Simulation summary

1. B at the grain boundary of a Σ5 (001) twist bicrystal of fcc Rh, interstitial, 1.38 solute atoms per nm²: PBEsol + Landauer transport (remark: the same calculation in r2SCAN missed its lab check on pure metals' clean boundaries; the solute changed the boundary's structure; may not be converged) added area-specific resistance vs. the undoped boundary -0.010 fΩ m², RA product 0.411 fΩ m², ⟨R⟩, average electron reflection probability 49.3 %, G/A (Landauer) 1.199 ×10¹⁵ S/m²
2. ε-TaN(101̄1) surface reaction Ta(NH)F₅(ad) + H(ad) → Ta(NH)F₄(ad) + HF(ad) (N termination): RPBE//rev-vdW-DF2 (remark: freeing the products takes more than this barrier; the barrier may be far too high, as the path may not begin at the reactant's lowest pose; only an estimate, as no saddle converged; a reactant or product has no intact minimum) transition-state energy relative to the separately adsorbed reactants 1.38 eV
3. Ru (0001), bare, methoxo(methyl)bis(methylcyclopentadienyl)hafnium adsorbed on a full inhibitor layer of pyridine (bound by pyridine → pyridine*; 2.5 per nm²), less one molecule per cell,, 1.57 nm² cell: transition-state theory on optB88-vdW//r2SCAN+rVV10 (remark: not checked against measurements; with estimated vibrations) Arrhenius activation energy of molecular desorption at 250 °C 1.37 eV, common logarithm of k_des in s⁻¹ for the molecularly adsorbed species leaving intact at 150 °C 5.1, common logarithm of k_des in s⁻¹ for the molecularly adsorbed species leaving intact at 250 °C 8.2, common logarithm of k_des in s⁻¹ for the molecularly adsorbed species leaving intact at 350 °C 10.3
4. gas-phase reaction ZnH(nPr) → ZnH2 + propene: PBE0-D3(BJ) (remark: not checked against measurements) ΔrH(298 K) 104.8 kJ/mol, reaction entropy at 298 K and 1 bar 133 J/(mol K)
5. polar orthorhombic (Pca21) Hf0.5Zr0.5O2 with Ba on 3.12% of the cation sites and compensating vacancies on 1.56% of the O sites, stress-free, one quasi-random Zr16Hf15BaO63 cell, uniform polarization reversal through the tetragonal structure: DFT-LDA (remark: the same calculation in r2SCAN+rVV10 missed its lab check; real films switch at far lower fields) intrinsic coercive field from the maximum slope of the switching path, forward 11.4 MV/cm, intrinsic coercive field from the maximum slope of the switching path, backward 4.9 MV/cm
6. amorphous InGaZnO4 (cooled at 270 K/ps), In atom (bonded to 5 O; 2.42 Å from the defect) at interstitial H (charge +1; as a hydroxyl; nearest metals In at 2.4 Å, In at 2.6 Å, Zn at 2.8 Å, Zn at 2.8 Å and Ga at 2.8 Å): DFT (r2SCAN) (remark: such values missed their lab check, which had only other elements; a learned potential made the glass) ¹¹⁵In nuclear quadrupole coupling constant (C_Q) -252 MHz, EFG asymmetry parameter η 0.48
7. gaseous GaEtCl2, name: dichloro(ethyl)gallium: r2SCAN-D4//ωB97X-D3(BJ) (remark: not checked against measurements) first adiabatic ionization energy 9.43 eV, adiabatic electron affinity E_ea 1.25 eV, vertical detachment energy of the anion 2.35 eV
8. cerium-doped Hf₀.₅Zr₀.₅O₂, antipolar orthorhombic phase (Pbca), dopant concentration 6.25% of cation sites, clamped to the polar phase's (001) plane at -3% biaxial strain, in its own lowest orientation, one quasi-random Hf15Zr15Ce2O64 cell: DFT (r2SCAN) (remark: not checked against measurements) film energy relative to the polar orthorhombic phase (Pca2_1) film -80.4 meV per formula unit
9. trigonal Pt₂Al₃ (P3̄m1), 0.2 at.% excess Pt: RPBE + transition-state theory with r2SCAN vibrations (remark: the same calculation in r2SCAN missed its lab check on diffusion in compounds; a lower path may exist) E_a of the formula-unit net-transport diffusivity (not tracer) at 300 °C, ⊥ c 1.83 eV, common logarithm of the basal-plane net-transport diffusivity (not the tracer value) of whole formula units in cm²/s at 100 °C -28.1, common logarithm of the basal-plane net-transport diffusivity (not the tracer value) of whole formula units in cm²/s at 300 °C -20.2, common logarithm of the basal-plane net-transport diffusivity (not the tracer value) of whole formula units in cm²/s at 400 °C -17.7
10. dangling bond on a silicon atom with two nitrogen and one oxygen nearest neighbors, in the vicinity of the Si₂N₂O/Si(001) interface, 3.5 Å into the amorphous Si2N2O from interface 1: hybrid DFT (HSE06) (remark: one site in one model) net magnetic moment (spin only) in charge state -1 0.00 μB, length of the shortest bond formed by the Si atom, with O, charge state -1 1.71 angstrom, intrinsic atomic orbital (IAO) partial charge of Si in charge state -1 0.66 e
11. amorphous In-Zn mixed oxide with a molar In-to-Zn ratio of 2:1, O atom (bonded to 3 In and 1 Zn; 3.20 Å from the defect) at an O vacancy holding two H (charge 0; as two H on metals; the missing O was bonded to 4 In; nearest metals In at 2.1 Å, In at 2.2 Å, In at 2.7 Å, In at 3.0 Å and In at 3.5 Å): HSE06 on r2SCAN geometries (remark: such values missed their lab check; a learned potential made the glass; the structure isn't a minimum in HSE06) nuclear quadrupole coupling constant C_Q of ¹⁷O -1.33 MHz
12. hydroxylated α-Al2O3(0001), with 15.3 bridging OH per nm², band of the symmetric C-H stretch of CH3 bonded to O (3 modes per cell) at the reacting site after the step O-H* + Hf(OMe)4 → O-Hf(OMe)3* + MeOH, 1.4 nm² cell: r2SCAN+rVV10 (remark: not checked against measurements; the product may have lower forms) IR band intensity per simulation cell (electric field along the surface normal) 72 km/mol